Simulation summary

When CH7P7O4 (Pc, #7) ((100) biaxial strain, ε = +1%) is calculated with HISS, the CBM effective mass is 2.39 m₀.